[r2SCAN shifted to the HSE06 gap] Cs4PtTe in P4/mmm: calculated onset energy in excess of the band gap E_g = 0.32 eV, direct-transition absorption onset at α = 10 × 10⁴ cm⁻¹ = 3.00 eV, direct-transition absorption coefficient α(589 nm) = 0.00 per μm, ideal solar cell efficiency for a 0.5 μm thick absorber with direct absorption only = 11.9 %
[r2SCAN+rVV10] CsCuPuSe3 in Cmcm: magnitude of the Cu quadrupole coupling constant = 0.981 MHz, position of the highest-frequency peak in the copper NQR spectrum = 0.509 MHz
[r²SCAN] SrCo12B6 in R-3m: EFG V_zz (Sr) = 1.09 ×10²¹ V/m², (V_xx − V_yy)/V_zz at the Sr site = 0.00, magnitude of the Sr quadrupole coupling constant = 8.06 MHz, position of the highest-frequency peak in the strontium NQR spectrum = 1.34 MHz, EFG V_zz (B) = 0.69 ×10²¹ V/m², (V_xx − V_yy)/V_zz at the B site = 0.52
[r²SCAN] TiAl5 in P6322: real part of the relative permittivity at 633 nm = -4.5, imaginary relative permittivity (2nk) at 633 nm = 29
[HSE06] K3SrF7 in Cm: maximum absolute local magnetic moment on F (atomic-sphere integration) = 0.48 Bohr magnetons
[r2SCAN+U] SrFe2(PO4)2·2H2O in C2/m: minimum H–O interatomic distance = 0.97 angstrom, minimum P–O interatomic distance = 1.52 angstrom, minimum Fe–O interatomic distance = 2.07 angstrom, minimum Sr–O interatomic distance = 2.60 angstrom
[r2SCAN+rVV10] FeTa4Se4 in Pbam: E_f = -0.68 eV/atom
[r²SCAN] BaCuTiS3 in Cmcm: distance to the convex hull = 44 meV per atom, cohesive energy per atom = 4.84 eV/atom, ρ_calc = 4.65 g/cc
[r2SCAN+rVV10] Y8AuAs3Te4 in R-3m: ⟨q_Bader⟩(Y) = 1.74 e, ⟨q_Bader⟩(Au) = -2.25 e, ⟨q_Bader⟩(As) = -1.97 e, ⟨q_Bader⟩(Te) = -1.44 e
[r²SCAN] MgMnRuGa in F-43m: per-atom electron population of the occupied Ga(4p) states = 2.8, occupied Ga 4p band centre relative to E_F = -3.50 eV
[HSE06] CsMnP4O12 in P2_1: calculated bandgap energy = 3.58 eV
[HSE06] LaAgAsF in P4/nmm: calculated minimum direct band gap = 0.48 eV, calculated SOC-corrected band gap = 0.30 eV, calculated lowest direct bandgap including spin-orbit interaction = 0.37 eV